Si(OEt)4 adsorbed on hydroxylated monoclinic ZrO2(-111), with 4.5 bridging OH per nm², molecular adsorbate, areal density 0.75 nm⁻² / r²SCAN+rVV10 (remark: a bond of the surface opens) / min. d(O–Zr), adsorbate O to surface Zr: 2.30 Å / min. d(Si–O), adsorbate Si to surface O: 1.74 Å / shortest donor-H-to-acceptor distance in O-H···O hydrogen bonds from the surface: 1.96 Å / largest Δr(Si–O) upon adsorption: 0.156 Å / largest Δr(C–O) upon adsorption: 0.022 Å